Simulation summary

formula	case	theory	remark	interlayer distance between the facing atomic planes of layers 1 and 2 from the bottom [Å]	interlayer distance between the facing atomic planes of layers 2 and 3 from the bottom [Å]	interlayer distance between the facing atomic planes of layers 3 and 4 from the bottom [Å]	interlayer distance between the facing atomic planes of layers 4 and 5 from the bottom [Å]
5-layer stack of WS2 in AbA BcB CaC BcB CaC stacking	anion positions in capital letters, lowest atomic plane first	optB86b-vdW	not checked against measurements	3.067	3.065	3.066	3.068
a 5-layer stack of WSe2 in AbA BaB AcA CaC AcA stacking	sites lettered from the bottom, anions in capitals	LDA	not checked against measurements	3.067	3.091	3.073	3.067